Computed values

When Sn2SSe [R-3m] (R-3m-ordered, unlike-pair fraction 50%) is calculated with PET-OMAD-S (machine-learned potential), the energy relative to the R-3m order with 12% unlike pairs is 0.266 meV/atom.